Computed values

Compound  Symmetry  Method  Result
Cs2ReI4Cl2  C2/m  r²SCAN+rVV10  quadrupole coupling size (Re) 620 MHz; highest NQR line (Re) 186 MHz; field gradient Vzz (Cl) 14.4 ×10²¹ V/m²; field gradient's asymmetry (Cl) 0.00; quadrupole coupling size (Cl) 28.5 MHz; highest NQR line (Cl) 14.3 MHz
Tl₃IBr₂  P-3m1, #164  r²SCAN+rVV10  quadrupole coupling size (Br) 9.99 MHz; highest NQR line (Br) 5.00 MHz
Sr₂Ir₂ZnGa  Ibam, #72  r²SCAN  quadrupole coupling size (Zn) 3.93 MHz; highest NQR line (Zn) 1.17 MHz; field gradient Vzz (Ga) 0.22 ×10²¹ V/m²; field gradient's asymmetry (Ga) 0.38; quadrupole coupling size (Ga) 0.924 MHz; highest NQR line (Ga) 0.473 MHz
CuPuZrS₄  Imma, #74  r²SCAN  quadrupole coupling size (Zr) 16.5 MHz; highest NQR line (Zr) 4.56 MHz
CaNi₂Si  Cmcm, #63  r²SCAN  quadrupole coupling size (Ni) 15.2 MHz; highest NQR line (Ni) 8.08 MHz; field gradient Vzz (Si) 3.12 ×10²¹ V/m²; field gradient's asymmetry (Si) 0.09
La₂Ni₂Sn  C2/c, #15  r²SCAN  quadrupole coupling size (Ni) 29.4 MHz; highest NQR line (Ni) 15.2 MHz; field gradient Vzz (Sn) 5.34 ×10²¹ V/m²; field gradient's asymmetry (Sn) 0.34
Cs₄K₃BaCl₈  R-3m, #166  r²SCAN+rVV10  quadrupole coupling size (Ba) 22.0 MHz; highest NQR line (Ba) 11.0 MHz
Nd₄MnOSe₆  P6₃mc, #186  r²SCAN  quadrupole coupling size (O) 0.640 MHz; highest NQR line (O) 0.192 MHz
RbK₂Hg₂Br₇  I4/mmm, #139  r²SCAN+rVV10  quadrupole coupling size (K) 1.04 MHz; highest NQR line (K) 0.519 MHz
Ba4B2ON4  Cmce  r²SCAN  quadrupole coupling size (O) 0.925 MHz; highest NQR line (O) 0.277 MHz; field gradient Vzz (N) -1.76 ×10²¹ V/m²; field gradient's asymmetry (N) 0.61; quadrupole coupling size (N) 0.871 MHz; highest NQR line (N) 0.787 MHz
Sc₄CoNi  C2/c, #15  r²SCAN  quadrupole coupling size (Ni) 12.0 MHz; highest NQR line (Ni) 6.64 MHz
MgSc₃Hf₂N₆  C2/m, #12  r²SCAN  quadrupole coupling size (Hf) 247 MHz; highest NQR line (Hf) 51.5 MHz
MgTaZn2  P4/mmm  r²SCAN  quadrupole coupling size (Ta) 1429 MHz; highest NQR line (Ta) 306 MHz; field gradient Vzz (Zn) -0.38 ×10²¹ V/m²; field gradient's asymmetry (Zn) 0.00; quadrupole coupling size (Zn) 1.12 MHz; highest NQR line (Zn) 0.336 MHz
ScAuIn₂  P4/mmm, #123  r²SCAN  quadrupole coupling size (In) 205 MHz; highest NQR line (In) 33.5 MHz
SrCaAg₃  Cmcm, #63  r²SCAN  quadrupole coupling size (Ca) 0.386 MHz; highest NQR line (Ca) 0.076 MHz
CuRuF₇  Imma, #74  r²SCAN+U  quadrupole coupling size (Ru) 115 MHz; highest NQR line (Ru) 34.5 MHz
MoCrGa  I4mm, #107  r²SCAN  quadrupole coupling size (Cr) 6.54 MHz; highest NQR line (Cr) 3.27 MHz; field gradient Vzz (Ga) -4.68 ×10²¹ V/m²; field gradient's asymmetry (Ga) 0.00; quadrupole coupling size (Ga) 19.3 MHz; highest NQR line (Ga) 9.67 MHz
Ca2AlGe  Amm2  r²SCAN  quadrupole coupling size (Ge) 6.24 MHz; highest NQR line (Ge) 0.980 MHz
PdInGa₂  Cmcm, #63  r²SCAN  quadrupole coupling size (In) 299 MHz; highest NQR line (In) 45.9 MHz; field gradient Vzz (Ga) -1.33 ×10²¹ V/m²; field gradient's asymmetry (Ga) 0.13; quadrupole coupling size (Ga) 5.48 MHz; highest NQR line (Ga) 2.75 MHz
GaCrSbO₆  P4₂nm, #102  r²SCAN+U  quadrupole coupling size (Cr) 35.9 MHz; highest NQR line (Cr) 18.2 MHz; field gradient Vzz (Sb) 4.58 ×10²¹ V/m²; field gradient's asymmetry (Sb) 0.26; quadrupole coupling size (Sb) 60.2 MHz; highest NQR line (Sb) 17.8 MHz
MgAl₂Se₂S₂  R-3m, #166  r²SCAN+rVV10  quadrupole coupling size (Al) 10.0 MHz; highest NQR line (Al) 3.01 MHz; field gradient Vzz (Se) -12.5 ×10²¹ V/m²; field gradient's asymmetry (Se) 0.00; field gradient Vzz (S) 7.18 ×10²¹ V/m²; field gradient's asymmetry (S) 0.00
Bi₂MgS₄  R-3m, #166  r²SCAN+rVV10  quadrupole coupling size (Bi) 21.1 MHz; highest NQR line (Bi) 3.52 MHz
BaCuAl  Pnma, #62  r²SCAN  quadrupole coupling size (Cu) 19.1 MHz; highest NQR line (Cu) 11.0 MHz; field gradient Vzz (Al) 2.35 ×10²¹ V/m²; field gradient's asymmetry (Al) 0.29; quadrupole coupling size (Al) 8.32 MHz; highest NQR line (Al) 2.46 MHz
NaGa₂Br₃  I4/mmm, #139  r²SCAN+rVV10  quadrupole coupling size (Ga) 4.46 MHz; highest NQR line (Ga) 2.23 MHz